compound; system; theory; outward dipole moment of the cell at the TS relative to the unreacted surface [e Å]; charge q on the reacting O at the TS geometry by Hirshfeld partitioning [e]; charge q on the reacting H at the TS geometry by Hirshfeld partitioning [e]; Δμ_z per cell (surface with adsorbed products − initial surface, z pointing out of the surface) [e Å]
F-covered Si(110) with one adatom bound to each topmost Si; etch step (*Si)(*SiF)2SiF + H2O(g) → (*Si)(*SiF)SiF(OH) + *SiHF (H2O breaking the Si-Si chain bond), 1.25 nm² cell; r²SCAN+rVV10; 0.22; -0.28; 0.10; 0.18